1. sphalerite-structure Al<sub>0.83</sub>Sc<sub>0.17</sub>N:Gd (12.5 at.% of cations), stress-free, one quasi-random Al34Sc8Gd6N48 cell: r2SCAN+rVV10 N effective coordination number 3.7, mean bond length of nitrogen atoms 1.950 Å